First-principles data

Q: What does PBE give for HgSb$_{4}$ (mercury antimonide) [P2$_{1}$/c]?
A: The calculated minimum vertical band gap is 0.631 eV.

Task: estimate the HSE06@PBE result for GeHfO$_{4}$ [P6$_{3}$mc].
Answer: calculated minimum vertical band gap 6.268 eV

Q: What does PBE give for Cs$_{2}$NaBr$_{3}$ (cesium sodium bromide) [P$\bar{3}$m1] (lattice fixed to that of Cs$_{2}$NaCl$_{3}$)?
A: The calculated minimum vertical band gap is 4.424 eV.

Q: What does PBEsol give for ZnGa2S4 [I-4] (on the lattice of ZnGa2Se4)?
A: The calculated minimum vertical band gap is 1.837 eV.

Q: What does mBJ give for PbCdSeTe [R3m] (at 4 GPa)?
A: The calculated minimum vertical band gap is 1.444 eV.

Task: estimate the GW (G₀W₀@PBE) result for 3R-tungsten disulfide [R3m] (at 4.5 GPa).
Answer: calculated minimum vertical band gap 2.393 eV
In the lab, WS2 (3R, R3m) at ambient pressure shows a smallest direct gap of 2.06 eV (77 K, A exciton transition energy, exciton binding not added).

Task: estimate the HSE06 result for NaLaTi$_{2}$O$_{6}$ (sodium lanthanum titanate) [I$\bar{4}$2m] ((001) biaxial strain, ε$_{∥}$ = +2.4%, ε$_{⊥}$ = 0).
Answer: calculated minimum vertical band gap 3.398 eV

Q: What does HSEsol give for ZnSn3O4 [Pmm2]?
A: The calculated minimum vertical band gap is 2.340 eV.